{"compound": "Hf2S3Te", "space_group": "Pm", "method": "PET-OMat-S (machine-learned potential)", "remark": "doubtful: it includes the strain energy of another functional's geometry", "formation energy from the elements [eV/atom]": -1.39}
{"compound": "V4Se3S5", "space_group": "Cm, monoclinic", "method": "LDA", "remark": "doubtful", "formation energy from the elements [eV/atom]": -0.99}
{"compound": "Ti3MoCo2", "space_group": "Fmm2", "method": "rSCAN", "remark": "doubtful: it includes the strain energy of another functional's geometry", "formation energy from the elements [eV/atom]": -0.16}
{"compound": "Cd6ZnSe3Te4", "space_group": "R3m", "method": "r²SCAN", "formation energy from the elements [eV/atom]": -0.64}
{"compound": "BaLaPt2Bi2", "space_group": "P-3m1, trigonal", "method": "r²SCAN", "formation energy from the elements [eV/atom]": -1.00}
{"compound": "InGa2AsSb2", "space_group": "I-4m2", "method": "WC", "remark": "doubtful: it includes the strain energy of another functional's geometry", "formation energy from the elements [eV/atom]": -0.13}
{"compound": "SrCuSn3", "space_group": "I4mm, tetragonal", "method": "PBEsol", "formation energy from the elements [eV/atom]": -0.38}
{"compound": "Cs4TlI4Cl", "space_group": "I4, tetragonal", "method": "PBEsol", "formation energy from the elements [eV/atom]": -1.56}
{"compound": "LiBC4As4", "space_group": "P-43m, cubic", "method": "r²SCAN", "formation energy from the elements [eV/atom]": 1.00}
{"compound": "IrSnTe4", "space_group": "C2/m", "method": "r²SCAN", "formation energy from the elements [eV/atom]": -0.25}
{"compound": "K2NaP", "space_group": "F-43m, cubic", "method": "HSE06", "formation energy from the elements [eV/atom]": -0.23}
{"compound": "lutetium oxide fluoride", "space_group": "P2_1/c, monoclinic", "method": "WC", "remark": "doubtful: it includes the strain energy of another functional's geometry", "formation energy from the elements [eV/atom]": -3.97}
{"compound": "KNaAsH", "space_group": "P3m1, trigonal", "method": "PBEsol", "formation energy from the elements [eV/atom]": -0.33}
{"compound": "Ti3SbGa2N2", "space_group": "P3m1, trigonal", "method": "LDA", "remark": "doubtful: it includes the strain energy of another functional's geometry", "formation energy from the elements [eV/atom]": -0.95}
{"compound": "ZnCd2Al2Se6", "space_group": "P1, triclinic", "method": "SG4", "formation energy from the elements [eV/atom]": -0.63}
{"compound": "Nb3HfCN3", "space_group": "I4mm, tetragonal", "method": "r²SCAN+D3(BJ)", "formation energy from the elements [eV/atom]": -1.26}
{"compound": "Mg3Y3Zn2Al", "space_group": "P-62m, hexagonal", "method": "SCAN", "formation energy from the elements [eV/atom]": -0.34}
{"compound": "Y2AuGe", "space_group": "Amm2, orthorhombic", "method": "PET-OMAD-S (machine-learned potential)", "formation energy from the elements [eV/atom]": -0.94}
{"compound": "KTaF6", "space_group": "P42/mcm", "method": "r²SCAN", "formation energy from the elements [eV/atom]": -3.51}
{"compound": "CaThBr6", "space_group": "C2/m, monoclinic", "method": "r²SCAN+rVV10", "remark": "doubtful: it includes the strain energy of another functional's geometry", "formation energy from the elements [eV/atom]": -2.28}
{"compound": "Sr2Ag2CoO2S2", "space_group": "I4/mmm, tetragonal", "method": "r²SCAN", "formation energy from the elements [eV/atom]": -1.53}
{"compound": "NbRhAl2", "space_group": "P4/mmm, tetragonal", "method": "PBEsol", "formation energy from the elements [eV/atom]": -0.69}
{"compound": "KRbZrClI3Br2", "space_group": "P1", "method": "r²SCAN", "formation energy from the elements [eV/atom]": -1.81}
{"compound": "MoPt2Ni", "space_group": "P4/mmm, tetragonal", "method": "BLYP", "remark": "doubtful: it includes the strain energy of another functional's geometry", "formation energy from the elements [eV/atom]": -0.03}
{"compound": "TaV2Si6", "space_group": "C222", "method": "HSE06", "remark": "doubtful: it includes the strain energy of another functional's geometry", "formation energy from the elements [eV/atom]": -0.51}
{"compound": "LuAlO3", "space_group": "Pmc21", "method": "r²SCAN", "formation energy from the elements [eV/atom]": -3.53}
{"compound": "YZrSn4", "space_group": "F-43m, cubic", "method": "SOGGA11", "formation energy from the elements [eV/atom]": -0.17}
{"compound": "Ti2PdAu", "space_group": "Fm-3m, cubic", "method": "PBEsol", "formation energy from the elements [eV/atom]": -0.40}
{"compound": "TaTiGe", "space_group": "Fmmm, orthorhombic", "method": "PET-MAD-S 1.6 (machine-learned potential)", "formation energy from the elements [eV/atom]": -0.51}
{"compound": "Li3HF2", "space_group": "P-3m1, trigonal", "method": "LDA", "formation energy from the elements [eV/atom]": -2.29}
{"compound": "BaAuZn3", "space_group": "I4mm, tetragonal", "method": "PET-MAD-S 1.6 (machine-learned potential)", "formation energy from the elements [eV/atom]": -0.40}
{"compound": "HfAsSb", "space_group": "P4/nmm, tetragonal", "method": "HSE06", "formation energy from the elements [eV/atom]": -0.53}